Simulation summary

Crystal & Space group & System & Theory & Remark & Equilibrium activation enthalpy of vacancy-assisted diffusion, with its most stable site as the zero of energy [eV] \\
\hline
rhenium (Re) & P6₃/mmc, No. 194 & solute Mn atoms & PBEsol on r2SCAN geometries & the same calculation in r2SCAN missed its lab check on differences between solutes & 5.03 \\